Calculated properties

Q: What does DFT (r2SCAN) give for the (11-20) facet of hexagonal LaNiSb (No. 194) (8.7 Å thick layer)?
A: The γ_surf is 1.13 J/m^2.